Computed values

Fe13Co3 (P4/mmm), (211) surface | DFT-r2SCAN | γ_surf 2.7 J m-2
Ta8SbSe (Pmma) | DFT-r2SCAN | theoretical bandgap 0.0 eV
LuOs2SiC (Cmcm, No. 63) | DFT-r2SCAN | net magnetic moment μ 0.0 μB per atom
Li3Mg2NbO6 (Fddd, No. 70) | G0W0@r2SCAN (with r2SCAN's spin-orbit coupling added) | theoretical direct QP gap (G₀W₀+SOC) 6.20 eV | theoretical G0W0+SOC direct–fundamental gap difference 0.04 eV
Ga3BSe6 (P31m, No. 157) | r2SCAN+rVV10 | ΔHf -0.5 eV per atom
Zr25O30SeS19 (C2) | DFT-HSE06 | ΔHf -2.8 eV per atom
Ti6Ru7Al (4-3-11) (R-3, No. 148) | DFT-r2SCAN | γ_surf 3.1 J m-2
Ba2Ta2O7 (Immm, No. 71) | DFT-r2SCAN | ΔHf -3.3 eV per atom
Ir3Pt5P3 (001) (I41md, No. 109) | DFT-r2SCAN | γ_surf 1.3 J m-2
RbTaMoSe2S2 (Pmm2, No. 25) | r2SCAN+rVV10 | incompressibility 53 GPa
LiSr3AlSb2Se2 (P21/c, No. 14), V_Se[0], Se-rich growth conditions | r2SCAN+rVV10 | energy of formation 5.2 eV
Ca3SnTe4 (Pm-3m, No. 221) | the study of doping limits (r2SCAN+rVV10, against HSE06's band edges) | n-type Fermi-level pinning position below the conduction band edge 0.52 eV